Calculated properties

When the O atom (of those within 4 Å) whose 1s level changes most at an O vacancy holding one H (charge -1; with two electrons trapped on metals) in low-density a-InGaZnO₄ (ρ = 5.53 g/cm³) is calculated with HSE06 on r2SCAN geometries (remark: such values missed their lab check; a learned potential made the glass; some sites may ionize in a larger cell; some sites aren't minima in HSE06; some sites include a lasting rearrangement of the glass; most sites are probably less stable than at charge +1), the size of the quadrupole coupling C_Q of ¹⁷O (mean over 24 sites) is 4.20 MHz, the size of the quadrupole coupling C_Q of ¹⁷O (lowest of 24 sites) is 1.80 MHz, the size of the quadrupole coupling C_Q of ¹⁷O (highest of 24 sites) is 6.22 MHz, the scatter (1σ) of the size of the quadrupole coupling C_Q of ¹⁷O (over 24 sites) is 1.49 MHz, the size of the quadrupole coupling C_Q of ¹⁷O (mean over the 3 sites where it's bonded to 2 In and 1 Ga) is 5.07 MHz and the size of the quadrupole coupling C_Q of ¹⁷O (mean over the 6 sites where it's bonded to 1 In, 1 Ga and 1 Zn) is 4.92 MHz.